- Mg4Cd3Hg3S2Se8 [Pm, monoclinic]: PBEsol strong-absorption onset (α = 10 μm⁻¹) 2.096 eV, reflectance R at λ = 589 nm 25.10 %, refractive index at 589 nm 2.922, extinction coefficient at 589 nm 0.473, refractive index at 193 nm 2.102, extinction coefficient at 193 nm 1.616